Calculated properties

DFT (PBE) gives B2O3-I (space group P3121) a calculated direct band gap of 6.47 eV.